Al<sub>3</sub>As<sub>2</sub>Sb (Imm2, No. 44), shear strain of +1.12% between the [100] and [001] directions by PET-MAD-S 1.6 (machine-learned potential) → strain energy per atom 0.556 meV atom⁻¹, shear stress 0.573 GPa
Bi4AsO4I (C2/m), +1.5% uniaxial strain along [100] by SevenNet-l3i5 (machine-learned potential) → strain energy per atom 0.866 meV atom⁻¹, uniaxial stress σ (positive in tension) 0.864 GPa